When Ru3AlSi2 (P-3m1, trigonal) is calculated with PBEsol, the formation energy is -0.75 eV/atom.
When a (0001)-oriented slab of Sb (ca. 7 Å thick) is calculated with r2SCAN (remark: doubtful), the density of states within about 0.2 eV of the Fermi level is 0.068 states/eV per atom.
We ran LDA on neutral Va_{S} (site 1 of 4) in ordered Hf0.75Ti0.25S2 (P2/m, monoclinic) (24 atoms per supercell) (remark: doubtful: the moment doesn't fit the electron count, so bands are partly filled on this k-mesh) and found that its net spin moment of the cell is 1.761 μB and its largest spin moment on one atom is 0.686 μB.
When neutral Al_{Nb} (11-fold site) in AlNb2 (P6_3/mmc, hexagonal) (in the niobium-rich limit, using a cell of 36 atoms) is calculated with PBEsol, the formation energy is 0.55 eV.
We ran PET-MAD-S 1.6 (machine-learned potential) on the (100) surface of ordered Zr0.5Ti0.5Sn (Pmn2_1, orthorhombic) (t_film = 6.3 Å) and found that its surface energy is 1.27 J/m2.
When a two-dimensional crystal of ordered In0.5Ga0.5S0.5Se0.5 (P-3m1, trigonal) (3 layers thick) is calculated with PBE+D3(BJ), the electron affinity is 4.70 eV.
When As_{S} (next to 3 Mo) in MoZrS4 (P-6m2, hexagonal) (1-in-16 replacement) is calculated with GFN1-xTB (tight binding) (remark: doubtful: it relaxed to a cell whose proportions differ from the given one's by over 8%), the density of states within about 0.4 eV of the Fermi level is 0.573 states/eV per atom.
When the (110) surface of B2 CoFe (t_film = 7.9 Å) is calculated with PBEsol, the surface energy is 2.66 J/m2.
When the (001) surface of W2MoSi6 (C222) (13.2 Å film) is calculated with PBE, the work function is 4.27 eV.
We ran HSE06@PBE on the (11-20) surface of ordered Sn0.5Ge0.5S0.5Te0.5 (R3m, rhombohedral) (t_film = 4.1 Å) and found that its calculated band gap is 1.56 eV.
When the (11-20) surface of ordered MgS0.5Se0.5 (P3m1, trigonal) (t_film = 10.3 Å) is calculated with PBE, the ionization energy is 6.22 eV.
When the (100) surface of VWN2 (Imm2) (5.7 Å film) is calculated with r2SCAN, the work function is 4.59 eV.
We ran r2SCAN+D4 on Ga12SbTe8Se3 (P3, trigonal) (dopants on mutually distant sites) (remark: doubtful: it includes the strain energy of another functional's geometry) and found that its interaction energy of the pair (negative for attraction) is 0.023 eV.
We ran PBEsol on the (100) surface of TiWO4 (I-4m2, tetragonal) (t_film = 3.9 Å) and found that its calculated band gap is 0.00 eV.
We ran PBEsol on the (100) surface of Nb3CN2 (C2/m, monoclinic) (t_film = 14.1 Å) and found that its mean distance to the nearest neighbour is 2.129 Å, its distance between the film's outermost nuclei is 12.60 Å and its shortest distance between two atoms is 2.048 Å.
When O_{N} in Ga2NP (R3m, rhombohedral) (1-in-7 replacement) is calculated with PBEsol, the substitution energy is -1.82 eV.
We ran GFN1-xTB (tight binding) on SiGe2C (P-4m2, tetragonal) and found that its density of states within about 0.4 eV of the Fermi level is 0.125 states/eV per atom.
When In substituting for Sn in TiSnTe4 (P3m1) (1 in 4) is calculated with PBE+D3(BJ), the density of states within about 0.4 eV of the Fermi level is 0.594 states/eV per atom.
When the (100) surface of Cd2SSe (P4/nmm) (4.0 Å film) is calculated with PBEsol, the electron affinity is 4.33 eV.
We ran MACE-MPA-0 (machine-learned potential) on As_{Ge} in ordered Si0.5Ge0.5 (R-3m, rhombohedral) (1-in-14 replacement) and found that its substitution energy is 0.11 eV.
We ran PBE0@PBE on the (110) surface of CsCl-type CsI (Pm-3m) (12.7 Å film) and found that its calculated smallest direct gap is 5.158 eV. When bulk CsI (Pm-3m) is measured, the band gap is 6.2 eV.
We ran PBE on Hf_{Ta} in TiTaNb2C2 (P3m1, trigonal) (1-in-4 replacement) and found that its density of states within about 0.4 eV of the Fermi level is 0.635 states/eV per atom.
When the (11-20) surface of ordered Ga0.75Al0.25As (P3m1, trigonal) (t_film = 10.1 Å) is calculated with PBE0@PBE, the ionization energy is 5.89 eV.
We ran PBEsol on LiAsSe2 (C2/m, monoclinic) and found that its shear modulus (Hill average) is 19.04 GPa, its Young's modulus (Hill average) is 47.14 GPa, its Poisson's ratio (Hill average) is 0.238, its longitudinal speed of sound in a polycrystal is 3.380 km/s, its transverse speed of sound in a polycrystal is 1.982 km/s and its elastic Debye temperature is 238.9 K.
We ran PBE on neutral Va_{Al} (site 2 of 6) in Ta2NbWAl12 (Pmmm, orthorhombic) (32-atom cell, chemical potentials of the pure elements) (remark: doubtful: it includes the strain energy of another functional's geometry) and found that its formation energy is 1.41 eV.
We ran PBE on the (0001) surface of geikielite (MgTiO3) (t_film = 18.7 Å) and found that its electron affinity is 1.99 eV.
When the (11-20) surface of MnNiAl (P6_3/mmc, hexagonal) (t_film = 8.3 Å) is calculated with LDA, the density of states within about 0.2 eV of the Fermi level is 0.933 states/eV per atom, the spin polarisation near the Fermi level is -36.49 % and the largest spin moment on one atom is 3.332 μB.
When a neutral La-on-Y antisite (site 1 of 2) in LaY3P4 (I4/mmm) (32-atom cell) is calculated with PBE, the density of states within about 0.4 eV of the Fermi level is 0.127 states/eV per atom.
When a sheet of 1T-HfS2 (P-3m1) (1 layer) is calculated with HSE06@PBE, the ionization energy is 6.94 eV.
We ran PBE on a neutral Sn vacancy (site 2 of 3) in CuSnO2 (Pm) (24-atom cell) and found that its density of states within about 0.4 eV of the Fermi level is 0.306 states/eV per atom.
We ran PBE on the (110) surface of HfTiC2 (P4/mmm) (6.7 Å film) and found that its density of states within about 0.2 eV of the Fermi level is 0.232 states/eV per atom.
We ran LDA on the (100) surface of Si3GeSn2 (Imm2, orthorhombic) (slab thickness 6.1 Å, H-passivated) (remark: doubtful: it includes the strain energy of another functional's geometry) and found that its surface energy relative to the bulk and H2 molecules is 0.042 J/m².